Calculated properties

compound & space group & functional & calculated energy band gap [eV] \\
\hline
Ti$_{4}$Ge$_{7}$MoF$_{32}$ & Pm & r²SCAN+U+rVV10 & 1.6 \\
ZnReSbO7 & P-3 & hybrid DFT (HSE06) & 4.3 \\
K7BaPdTa7O24 & R3m & r²SCANh & 2.0 \\
BaNi3Co2O10 & C2/m & hybrid DFT (HSE06) & 2.8 \\